Calculated properties

Compound	Space group	Case	Theory	Result
InGaB2Sb4	Cm	-	PBE+SOC	calculated band gap 0.00 eV
NiSi	Pmmn	(010) surface, 8.2 Å film	PET-OMat-S (machine-learned potential)	surface energy 1.66 J/m²